At the r2SCAN level, TiCu₂Al in Fm-3m, no. 225 shows a ΔHf of -0.34 eV atom⁻¹.